At the r²SCAN level, Al at the Ga position in francium rubidium gallium fluoride (Fr<sub>2</sub>RbGaF<sub>6</sub>) [Fm-3m, cubic] (substitution level 1/4) shows a substitution energy of -3.65 eV.
According to r²SCAN, Rh<sub>4</sub>La<sub>2</sub>Ge<sub>3</sub>Si [P-4m2, tetragonal] has a density of states within about 0.4 eV of the Fermi level of 0.573 states/eV per atom.